DFT results

Q: What does r2SCAN+D3(BJ) give for Al4Se3S (P3m1)?
A: The mass per unit volume is 3.253 g/cm³, the nearest-neighbor distance averaged over all atoms is 2.407 Å, the a is 3.693 Å, the lattice parameter c is 16.29 Å and the average of the 4 shortest interatomic distances from the Al site is 2.449 Å.

Task: estimate the rigid-ion Morse (force field) result for SnGeSi2O8 (#5).
Answer: shear modulus (VRH average) 22.31 GPa and VRH-averaged elastic modulus E 27.12 GPa

Task: estimate the Stillinger-Weber (force field) result for HgZnSSe (#156).
Answer: V/N 23.8 Å³ per atom

Q: What does GGA-PBEsol give for Cs2LiGaCl6 (#225) (remark: doubtful)?
A: The hole eff. mass (directional harmonic avg.) is 1.319 mₑ.